DFT results

With PBEsol, we obtain for Y3AlN (space group Pm-3m) a reflectivity at 589 nm of 58.24 %, a 589 nm refractive index of 3.538, an imaginary part of the refractive index at 589 nm of 3.646, a 193 nm refractive index of 1.265 and an imaginary part of the refractive index at 193 nm of 1.584.
With PBEsol, we obtain for BaInBi4 (space group F-43m) a reflectivity at 589 nm of 68.23 %, a 589 nm refractive index of 2.289, an imaginary part of the refractive index at 589 nm of 4.243, a 193 nm refractive index of 0.599 and an imaginary part of the refractive index at 193 nm of 1.885.
Calculations on Zn2SnSe4 (space group P-42m) with SOGGA11 yield a reflectivity at 589 nm of 23.19 %, a 589 nm refractive index of 2.800, an imaginary part of the refractive index at 589 nm of 0.375, a 193 nm refractive index of 2.008 and an imaginary part of the refractive index at 193 nm of 1.493.
Calculations on tetragonal Hf$_3$ScAs$_2$ (space group P$\bar{4}$m2, No. 115) with PBEsol yield a reflectivity at 589 nm of 49.41 %, a 589 nm refractive index of 3.280, an imaginary part of the refractive index at 589 nm of 2.760, a 193 nm refractive index of 1.967 and an imaginary part of the refractive index at 193 nm of 2.416.
Calculations on monoclinic La$_2$BiSbO$_8$ (space group C2, No. 5) with PBEsol yield a reflectivity at 589 nm of 19.74 %, a 589 nm refractive index of 2.540, an imaginary part of the refractive index at 589 nm of 0.356, a 193 nm refractive index of 2.469 and an imaginary part of the refractive index at 193 nm of 1.007.
Calculations on tetragonal Sr$_2$BaBN$_3$ (space group P4/mmm, No. 123) with PBEsol yield a reflectivity at 589 nm of 20.35 %, a 589 nm refractive index of 2.532, an imaginary part of the refractive index at 589 nm of 0.490, a 193 nm refractive index of 2.102 and an imaginary part of the refractive index at 193 nm of 1.279.
With r2SCAN, we obtain for an In-for-Cd substitution in cubic Rb$_2$CdZnF$_6$ (space group Fm$\bar{3}$m, No. 225) (1 in 4) a reflectivity at 589 nm of 3.857 %, a 589 nm refractive index of 1.465, an imaginary part of the refractive index at 589 nm of 0.137, a 193 nm refractive index of 1.719 and an imaginary part of the refractive index at 193 nm of 0.126.
Calculations on NiCdF6 (space group R-3) with r2SCAN (remark: doubtful: two programs disagree under PBEsol) yield a reflectivity at 589 nm of 19.21 %, a 589 nm refractive index of 2.559 and an imaginary part of the refractive index at 589 nm of 0.056.
With PBEsol, we obtain for D03 WTa$_3$ (space group Fm$\bar{3}$m, No. 225) (remark: doubtful) a reflectivity at 589 nm of 46.27 %.
With r2SCAN, we obtain for monoclinic VCu$_5$ (space group P2/m, No. 10) a reflectivity at 589 nm of 61.79 %, a 589 nm refractive index of 3.514, an imaginary part of the refractive index at 589 nm of 4.051, a 193 nm refractive index of 1.277 and an imaginary part of the refractive index at 193 nm of 2.087.
With r2SCAN, we obtain for cubic MgZrPdIn (space group F$\bar{4}$3m, No. 216) a reflectivity at 589 nm of 43.17 %, a 589 nm refractive index of 2.519, an imaginary part of the refractive index at 589 nm of 2.312, a 193 nm refractive index of 1.403 and an imaginary part of the refractive index at 193 nm of 2.295.
Calculations on rhombohedral Au$_6$In (space group R$\bar{3}$, No. 148) with v2-sregTM yield a reflectivity at 589 nm of 67.87 %, a 589 nm refractive index of 1.026, an imaginary part of the refractive index at 589 nm of 2.944, a 193 nm refractive index of 1.720 and an imaginary part of the refractive index at 193 nm of 1.589.
Calculations on a C-for-N substitution (next to 3 Nb and 3 Ta) in trigonal TaNbVN$_3$ (space group P3m1, No. 156) (16.7% C) with PBEsol yield a reflectivity at 589 nm of 47.92 % and a 193 nm refractive index of 2.395.
Calculations on monoclinic Mg$_2$ZrAgAuGa$_2$ (space group P2/m, No. 10) with PBEsol yield a reflectivity at 589 nm of 50.05 %, a 589 nm refractive index of 3.469, a 193 nm refractive index of 0.856 and an imaginary part of the refractive index at 193 nm of 1.909.
Calculations on Na2Cd2PSb (space group Cm) with PBEsol yield a reflectivity at 589 nm of 37.64 %, a 589 nm refractive index of 3.589, an imaginary part of the refractive index at 589 nm of 1.401, a 193 nm refractive index of 0.735 and an imaginary part of the refractive index at 193 nm of 1.979.
Calculations on hexagonal ScPdSn (space group P$\bar{6}$2m, No. 189) with PBEsol yield a reflectivity at 589 nm of 53.38 %, a 589 nm refractive index of 3.829, an imaginary part of the refractive index at 589 nm of 3.088, a 193 nm refractive index of 1.237 and an imaginary part of the refractive index at 193 nm of 2.193.
Calculations on ScHf2B6 (space group P-31m) with PBEsol yield a reflectivity at 589 nm of 44.27 %, a 589 nm refractive index of 3.973, an imaginary part of the refractive index at 589 nm of 1.946, a 193 nm refractive index of 1.924 and an imaginary part of the refractive index at 193 nm of 1.774.
With MS0, we obtain for Mg4HfZr3Rh4Ga4 (space group P-43m) (remark: doubtful: the k-mesh, or the interpolation on it, may be too coarse) a reflectivity at 589 nm of 44.75 %, a 589 nm refractive index of 3.209 and an imaginary part of the refractive index at 589 nm of 2.349.
Calculations on orthorhombic CuNi$_5$In$_2$ (space group Amm2, No. 38) with r2SCAN yield a reflectivity at 589 nm of 60.11 %, a 589 nm refractive index of 2.298, an imaginary part of the refractive index at 589 nm of 3.488, a 193 nm refractive index of 1.400 and an imaginary part of the refractive index at 193 nm of 1.899.
With r2SCAN, we obtain for tetragonal Sr$_2$Pd$_5$AuGa$_2$ (space group P4mm, No. 99) a reflectivity at 589 nm of 61.91 %, a 589 nm refractive index of 2.187, an imaginary part of the refractive index at 589 nm of 3.579, a 193 nm refractive index of 1.078 and an imaginary part of the refractive index at 193 nm of 1.139.
Calculations on tetragonal TiNiCo$_2$Al$_{10}$ (space group I4/mmm, No. 139) with PBEsol yield a reflectivity at 589 nm of 51.72 %, a 589 nm refractive index of 3.751, an imaginary part of the refractive index at 589 nm of 2.917, a 193 nm refractive index of 0.888 and an imaginary part of the refractive index at 193 nm of 2.653.
Calculations on HfNb2B4 (space group Immm) with r2SCAN yield a reflectivity at 589 nm of 53.20 %, a 589 nm refractive index of 3.425, a 193 nm refractive index of 1.929 and an imaginary part of the refractive index at 193 nm of 2.172.
With PBEsol, we obtain for orthorhombic Cu$_2$SnSeTe$_2$ (space group Cmc2$_1$, No. 36) a reflectivity at 589 nm of 35.12 %, a 589 nm refractive index of 3.122, an imaginary part of the refractive index at 589 nm of 1.502, a 193 nm refractive index of 1.572 and an imaginary part of the refractive index at 193 nm of 2.361.
With r2SCAN, we obtain for rhombohedral NiAl$_6$ (space group R$\bar{3}$, No. 148) a reflectivity at 589 nm of 72.49 %, a 589 nm refractive index of 2.891, an imaginary part of the refractive index at 589 nm of 5.186, a 193 nm refractive index of 0.446 and an imaginary part of the refractive index at 193 nm of 2.453.
With r2SCAN, we obtain for MoGe2 (space group P6222) a reflectivity at 589 nm of 55.06 %, an imaginary part of the refractive index at 589 nm of 2.792, a 193 nm refractive index of 2.099 and an imaginary part of the refractive index at 193 nm of 3.582.
Calculations on sinoite (Si$_2$N$_2$O) with HSE06+BSE yield a reflectivity at 589 nm of 9.134 % and a 589 nm refractive index of 1.866. In experiments on it, the refractive index is 1.85 (sinoite, at 589 nm, greatest principal value).
With r2SCAN, we obtain for tetragonal TaNb$_2$Ge$_2$ (space group P4/mbm, No. 127) a reflectivity at 589 nm of 55.05 %, a 589 nm refractive index of 3.078, a 193 nm refractive index of 2.700 and an imaginary part of the refractive index at 193 nm of 2.249.
Calculations on a neutral Ga vacancy in In2GaN3 (space group P31m) (36-atom cell) with r2SCAN yield a reflectivity at 589 nm of 18.49 %, a 589 nm refractive index of 2.400, an imaginary part of the refractive index at 589 nm of 0.467 and a 193 nm refractive index of 2.059.
With PBEsol, we obtain for monoclinic Ni$_3$Si$_4$ (space group C2/m, No. 12) a reflectivity at 589 nm of 51.29 %, a 589 nm refractive index of 3.663, an imaginary part of the refractive index at 589 nm of 2.887, a 193 nm refractive index of 1.509 and an imaginary part of the refractive index at 193 nm of 2.612.
Calculations on TaTiNb4Ge4 (space group P4/m) with PBEsol yield a reflectivity at 589 nm of 52.31 %, a 589 nm refractive index of 3.110, a 193 nm refractive index of 2.269 and an imaginary part of the refractive index at 193 nm of 2.862.
Calculations on Cs2CuAuCl6 (space group I4/mmm) with HSE06 (remark: doubtful: two programs disagree under PBEsol) yield a reflectivity at 589 nm of 26.95 % and an imaginary part of the refractive index at 589 nm of 1.352.
With r2SCAN, we obtain for orthorhombic SrRuO$_3$ (space group Imma, No. 74) (remark: doubtful: two programs disagree under PBEsol) a reflectivity at 589 nm of 16.96 % and an imaginary part of the refractive index at 589 nm of 0.800.